Calculated properties

| compound | symmetry | method | average Bader charge of Mg [e] | average Bader charge of Hf [e] | average Bader charge of Pt [e] |
|---|---|---|---|---|---|
| MgHf2Pt2 | P4/mbm | DFT-r2SCAN | 1.44 | 1.68 | -2.40 |